DFT results

With rev-vdW-DF2, we obtain for a 5-atom Mg cluster on α-cristobalite SiO2(101) with 2.4 OSiMe3 and 2.4 OH per nm² (lowest form found, unreacted with the surface) (remark: the same calculation in r2SCAN+rVV10 missed its lab check; may include a change of the surface itself; an atom lies within the surface; rests on an intact structure that is metastable against reacting with the surface) a formation energy per metal atom (reference: bulk metal) of 1.00 eV, a per-atom atomization energy of the supported cluster, to free atoms and the bare surface of 0.38 eV and an energy required to break up into separate 3- and 2-atom clusters on the surface of 0.68 eV.

With GGA-PBEsol, we obtain for Pd_2 on clean Si(100)-p(2×2) with buckled dimers (lowest-energy geometry found, no chemical reaction with the support) (remark: the same calculation in r2SCAN+rVV10 missed its lab check; an atom lies within the surface) a formation energy per metal atom (reference: bulk metal) of -0.14 eV and a per-atom atomization energy of the supported cluster, to free atoms and the bare surface of 4.58 eV.

With GGA-PBEsol, we obtain for the Au cluster of 6 atoms on β-Si3N4(10-10) carrying 4.5 NH2/nm² and 4.5 NH/nm² (lowest-energy geometry found, no chemical reaction with the support) (remark: the same calculation in r2SCAN+rVV10 missed its lab check) a formation energy per metal atom (reference: bulk metal) of 1.01 eV, a per-atom atomization energy of the supported cluster, to free atoms and the bare surface of 2.72 eV, an energy required to break up into separate 4- and 2-atom clusters on the surface of 0.38 eV and an energy required to break up into separate 3- and 3-atom clusters on the surface of 1.68 eV.

Calculations on an adsorbed Pd 2-mer on O-modified Mo(110) (2×1 adlayer, θ = 1/2, threefold-coordinated sites) (best structure found, including reacted configurations) with RPBE (remark: the same calculation in r2SCAN+rVV10 missed its lab check; may include a change of the surface itself; it reacts with the surface, and a lower structure may well be missing; this method wrongly makes the bulk metal magnetic) yield a formation energy per metal atom (reference: bulk metal) of 0.08 eV.